DFT results

crystal	symmetry	functional	result
Ra2ZnN2	I4/mmm, No. 139	hybrid DFT (HSE06)	electron complexity factor (HSE06) 1.1; electron density-of-states effective mass (HSE06) 0.33 mₑ; HSE06 electron effective mass along the lightest direction 0.20 mₑ; me* (HSE06, heaviest direction) 0.46 mₑ; smallest HSE06-calculated vertical energy difference between the electron band and the next band near the CB edge 0.91 eV; assured HSE06 conduction-band complexity factor 1.0
CaCd2P2	P-3m1, No. 164	hybrid DFT (HSE06)	electron complexity factor (HSE06) 0.9; electron density-of-states effective mass (HSE06) 0.14 mₑ; HSE06 electron effective mass along the lightest direction 0.14 mₑ; me* (HSE06, heaviest direction) 0.19 mₑ; smallest HSE06-calculated vertical energy difference between the electron band and the next band near the CB edge 0.19 eV; assured HSE06 conduction-band complexity factor 0.9
LiSi6S	R-3m, No. 166	a calculation of masses (PBEsol's bands fitted to HSE06's, without spin-orbit coupling)	electron complexity factor (HSE06) 13.9; electron density-of-states effective mass (HSE06) 2.07 mₑ; HSE06 electron effective mass along the lightest direction 0.25 mₑ; me* (HSE06, heaviest direction) 3.69 mₑ; smallest HSE06-calculated vertical energy difference between the electron band and the next band near the CB edge 0.19 eV; assured HSE06 conduction-band complexity factor 13.9
SrZn2N2	P-3m1, No. 164	hybrid DFT (HSE06)	electron complexity factor (HSE06) 0.9; electron density-of-states effective mass (HSE06) 0.17 mₑ; HSE06 electron effective mass along the lightest direction 0.17 mₑ; me* (HSE06, heaviest direction) 0.18 mₑ; smallest HSE06-calculated vertical energy difference between the electron band and the next band near the CB edge 2.57 eV; assured HSE06 conduction-band complexity factor 0.9
Ca3S2Br2	R-3m, No. 166	a calculation of masses (PBEsol's bands fitted to HSE06's, without spin-orbit coupling)	electron complexity factor (HSE06) 7.4; electron density-of-states effective mass (HSE06) 2.89 mₑ; HSE06 electron effective mass along the lightest direction 0.51 mₑ; smallest HSE06-calculated vertical energy difference between the electron band and the next band near the CB edge 1.14 eV; assured HSE06 conduction-band complexity factor 7.4; assured m*_DOS,e (HSE06) 2.89 mₑ
molybdenum sulfide selenide (MoSeS)	P-3m1, No. 164	a calculation of masses (PBEsol's bands fitted to HSE06's, without spin-orbit coupling)	electron complexity factor (HSE06) 9.9; electron density-of-states effective mass (HSE06) 3.32 mₑ; HSE06 electron effective mass along the lightest direction 0.62 mₑ; me* (HSE06, heaviest direction) 1.08 mₑ; smallest HSE06-calculated vertical energy difference between the electron band and the next band near the CB edge 0.02 eV; assured HSE06 conduction-band complexity factor 5.7
Ba2ZnN2	I4/mmm, No. 139	hybrid DFT (HSE06)	electron complexity factor (HSE06) 2.7; electron density-of-states effective mass (HSE06) 1.23 mₑ; HSE06 electron effective mass along the lightest direction 0.36 mₑ; me* (HSE06, heaviest direction) 1.06 mₑ; smallest HSE06-calculated vertical energy difference between the electron band and the next band near the CB edge 1.34 eV; assured HSE06 conduction-band complexity factor 2.7
SrMgCdP2	P3m1	a calculation of masses (PBEsol's bands fitted to HSE06's, without spin-orbit coupling)	electron complexity factor (HSE06) 7.6; electron density-of-states effective mass (HSE06) 1.47 mₑ; HSE06 electron effective mass along the lightest direction 0.28 mₑ; me* (HSE06, heaviest direction) 1.63 mₑ; smallest HSE06-calculated vertical energy difference between the electron band and the next band near the CB edge 0.80 eV; assured HSE06 conduction-band complexity factor 1.1
ZrS3	P21/m	a calculation of masses (PBEsol's bands fitted to HSE06's, without spin-orbit coupling)	electron complexity factor (HSE06) 2.8; electron density-of-states effective mass (HSE06) 1.48 mₑ; HSE06 electron effective mass along the lightest direction 0.33 mₑ; me* (HSE06, heaviest direction) 10.42 mₑ; smallest HSE06-calculated vertical energy difference between the electron band and the next band near the CB edge 0.50 eV; assured HSE06 conduction-band complexity factor 2.8
CaGe2As2S2	P-3m1, No. 164	a calculation of masses (PBEsol's bands fitted to HSE06's, without spin-orbit coupling)	electron complexity factor (HSE06) 1.5; electron density-of-states effective mass (HSE06) 0.14 mₑ; HSE06 electron effective mass along the lightest direction 0.07 mₑ; me* (HSE06, heaviest direction) 0.63 mₑ; smallest HSE06-calculated vertical energy difference between the electron band and the next band near the CB edge 0.79 eV; assured HSE06 conduction-band complexity factor 1.5
rock-salt ZnO	Fm-3m	hybrid DFT (HSE06)	electron complexity factor (HSE06) 1.0; electron density-of-states effective mass (HSE06) 0.23 mₑ; HSE06 electron effective mass along the lightest direction 0.23 mₑ; me* (HSE06, heaviest direction) 0.23 mₑ; assured HSE06 conduction-band complexity factor 1.0; assured m*_DOS,e (HSE06) 0.23 mₑ